C14H12MnN2O6 in P21/c / r2SCAN+rVV10 / Pugh's ductility index (B/G) 2.18 / compressional wave velocity 4.72 km s⁻¹ / transverse elastic wave velocity v_t 2.52 km s⁻¹ / average elastic wave velocity v_m 2.81 km s⁻¹ / Θ_D 390 K / κ_L,min 1.2 W/(m K)
alluaudite-type NaMn3H2P3O12 / r2SCAN+U / Pugh's ductility index (B/G) 2.35 / compressional wave velocity 6.66 km s⁻¹ / transverse elastic wave velocity v_t 3.47 km s⁻¹ / average elastic wave velocity v_m 3.88 km s⁻¹ / Θ_D 521 K / κ_L,min 1.5 W/(m K)
orthorhombic perovskite CaCsI3 / r2SCAN+rVV10 / Pugh's ductility index (B/G) 2.31 / compressional wave velocity 2.62 km s⁻¹ / transverse elastic wave velocity v_t 1.37 km s⁻¹ / average elastic wave velocity v_m 1.53 km s⁻¹ / Θ_D 129 K / κ_L,min 0.24 W/(m K)
MnAs4 in C2/m / r²SCAN (remark: metallic, and in good metals electrons carry most of the heat) / Pugh's ductility index (B/G) 1.42 / compressional wave velocity 3.67 km s⁻¹ / transverse elastic wave velocity v_t 2.21 km s⁻¹ / average elastic wave velocity v_m 2.44 km s⁻¹ / Θ_D 261 K / κ_L,min 0.58 W/(m K)
Ga3AuPt2Mg3 in P-62m / r²SCAN (remark: metallic, and in good metals electrons carry most of the heat) / Pugh's ductility index (B/G) 2.74 / compressional wave velocity 3.88 km s⁻¹ / transverse elastic wave velocity v_t 1.92 km s⁻¹ / average elastic wave velocity v_m 2.16 km s⁻¹ / Θ_D 250 K / κ_L,min 0.65 W/(m K)
ZnCo2Sc in Cmcm / r²SCAN (remark: metallic, and in good metals electrons carry most of the heat) / Pugh's ductility index (B/G) 2.71 / compressional wave velocity 4.92 km s⁻¹ / transverse elastic wave velocity v_t 2.45 km s⁻¹ / average elastic wave velocity v_m 2.75 km s⁻¹ / Θ_D 341 K / κ_L,min 0.95 W/(m K)
Al3Ru2La2 in C2/m / r²SCAN (remark: metallic, and in good metals electrons carry most of the heat) / Pugh's ductility index (B/G) 2.74 / compressional wave velocity 4.67 km s⁻¹ / transverse elastic wave velocity v_t 2.32 km s⁻¹ / average elastic wave velocity v_m 2.60 km s⁻¹ / Θ_D 281 K / κ_L,min 0.68 W/(m K)
ZrHfBa2S6 in Fm-3m / r2SCAN+rVV10 / Pugh's ductility index (B/G) 1.77 / compressional wave velocity 5.41 km s⁻¹ / transverse elastic wave velocity v_t 3.07 km s⁻¹ / average elastic wave velocity v_m 3.41 km s⁻¹ / Θ_D 348 K / κ_L,min 0.75 W/(m K)